Simulation summary

[one-shot HSE06 on r2SCAN+rVV10 orbitals and geometries] M-phase (P21/c) ZrO2 (111) film with 5 layers of metal ions and vacuum on both sides, 4 O adsorbed as peroxide per 49 Å² cell on each surface (remark: not checked against measurements): surface energy per unit area (mean of both faces, relative to the crystal and free O2 at 0 K) = 2.07 J/m², formation energy relative to monoclinic P21/c bulk and gas-phase O2 at 0 K = 639.2 meV per cation, energy to add oxygen from O2 to the adsorbate-free film as peroxide, per added atom (negative if downhill) = 0.640 eV, shift in bulk-based ionization potential from the bare-slab value (averaged over both surfaces) = 1.20 eV
[LDA on r2SCAN+rVV10 geometries] a free-standing (100) film of 12 cation layers cut from antipolar orthorhombic (Pbca) HfO2, indexed on a 10.0 × 5.2 × 5.0 Å cell, bare (remark: not checked against measurements): surface energy per unit area (mean of both faces) = 2.16 J/m², energy measured from that of the bulk P21/c monoclinic structure = 324.8 meV per cation, E_rel of the parent crystal (reference: bulk monoclinic P21/c) = 28.9 meV per cation, size of the vacuum-level shift from one face to the other = 0.00 eV
[r2SCAN on r2SCAN+rVV10 geometries] substrate-free Hf0.5Zr0.5O2 film 3 cation layers thick, cut parallel to the (111) plane of the non-polar Pbcn crystal, clean slab, Hf and Zr on alternating planes, indexed to a 4.9 × 5.7 × 5.2 Å bulk cell (remark: not checked against measurements; it may have no barrier to the lower form; only metastable): surface energy per unit area (mean of both faces) = 1.39 J/m², energy measured from that of the bulk P21/c monoclinic structure = 806.0 meV per cation, size of the vacuum-level shift from one face to the other = 0.09 eV